Calculated properties

trigonal TiSi5C6 (space group P3m1)
functional: DFT-PBEsol
average volume per atom: 10.8 Å³/atom

trigonal CrTiNbN3 (space group P3m1)
functional: DFT-PBE
N(E) within ~0.4 eV of EF: 0.388 states/eV per atom
spin polarisation near the Fermi level: -7.34 %
maximum spin magnetic moment on a single atom: 2.613 μ_B

orthorhombic WMoRu5Ir (space group Amm2)
functional: DFT-PBEsol
average volume per atom: 13.9 Å³/atom

AuCuV2Se4 (space group P-6m2), at 15 GPa
functional: DFT-PBE
average volume per atom: 16.5 Å³/atom